r2SCAN predicts that P on Si's site with added H near the interface of SiO2 on the polar faces of 4H-SiC (0.8 Å into the 4H-SiC from interface 1, the Si face, (0001), of 4H-SiC against SiO2) (remark: one site in one model; its depth differs with its charge; not checked against measurements) has a binding energy with respect to atomic H (positive = exothermic binding), q = 0 → 0 of 2.88 eV and a H removal energy referenced to the free atom at EF = Ev + Eg of 4H-SiC (positive if bound) of 2.35 eV. r2SCAN gives tungsten on the gallium site with added hydrogen near the interface of a-SiO2 on a-InGaZnO4 (0.3 Å into the amorphous InGaZnO4 from interface 1) (remark: one site in one model; the passivant doesn't stay bonded at the defect; includes a wider rearrangement of the stack; not checked against measurements) a binding energy with respect to atomic H (positive = exothermic binding), q = +1 → +1 of 2.26 eV. r2SCAN predicts that a Si dangling bond (backed by three Si, a centre of the Pb family) with added H near the interface of SiO2 on Si(001) (1.0 Å into the Si from interface 1) (remark: one site in one model; a lower structure may be missing; the same calculation in HSE06 missed its lab check) has a binding energy with respect to atomic H (positive = exothermic binding), q = 0 → 0 of 3.50 eV, a H detachment energy to a free atom (electron chemical potential at the Si valence band top, positive if bound) of 3.50 eV, a H binding energy with respect to the isolated atom, Fermi energy at the centre of the Si band gap (positive if binding is favourable) of 3.50 eV and a binding energy Eb with respect to a free H atom (EF at the Si CBM, Eb > 0 if bound) of 3.27 eV. r2SCAN predicts that the nitrogen-vacancy–hydrogen complex near the interface of Al2O3-capped Al0.25Ga0.75N(0001) (1.5 Å into the Al0.25Ga0.75N from interface 1, the Ga face, (0001), of Al0.25Ga0.75N against Al2O3) (remark: one site in one model; includes a wider rearrangement of the stack; not checked against measurements) has a binding energy with respect to atomic H (positive = exothermic binding), q = 0 → 0 of 2.71 eV.